Q: What does RPBE ΔSCF on r²SCAN+rVV10 geometries give for a surface Cu atom (bonded to 9 Cu, and to S of the adsorbate; 0.1 Å above the adsorbate-free surface's top heavy atom; one of 2 alike) beside intact adsorbed Me2S2 on clean Cu(111) (adsorbed at an areal density of 1.14/nm²) (remark: its lab check passed, but had no case like this; at best metastable, as a reacted form is lower)?
A: The core-level Cu 2p3/2 binding energy (from the Fermi level, calibrated to one measured line) is 932.86 eV and the core-level Cu 2p3/2 binding-energy shift (relative to the substrate's own line) is 0.05 eV.

Q: What does r²SCAN ΔSCF on r²SCAN+rVV10 geometries give for a surface Cu atom (bonded to H and O, and to 2 Si of the adsorbate; 0.1 Å below the adsorbate-free surface's top heavy atom) beside reacted Si2H6 (split into SiH3 (on Cu and O) and SiH3 (on Cu)) on pristine Cu₂O (111) facet (adsorbed at an areal density of 0.81/nm²) (remark: its lab check passed, but had no case like this; another termination may be more stable; the surface is metastable, as it has a lower form; includes a rearrangement of the slab; its calibration, in a metal, may not carry over; other products may be lower; less sure for a transition metal in a compound)?
A: The core-level Cu 2p3/2 binding energy (from the vacuum level of the adsorbate-free surface, calibrated to one measured line) is 938.34 eV.

Q: What does HSE06 ΔSCF on r²SCAN+rVV10 geometries give for a Cu atom (in CHCuO2; bonded to 2 O and C, and to 2 O of the surface) of the adsorbed product of the step O-Cu(hfac)* + HCOOH → O-Cu(O2CH)* + Hhfac (earlier: Cu(hfac)2 binds at O-H and loses hfac as Hhfac) on OH-terminated α-cristobalite SiO₂(101) bearing 4.9 single Si–OH groups per square nanometer (adsorbed at an areal density of 0.61/nm²) (remark: its lab check passed, but had no case like this; its calibration, in a metal, may not carry over; the product may have lower forms; less sure, as electrons probably drifted into a level that the hole pulls down; about the mean of a spin-split line; less sure for a transition metal in a compound)?
A: The core-level Cu 2p3/2 binding energy (from the vacuum level of the adsorbate-free surface, calibrated to one measured line) is 940.70 eV.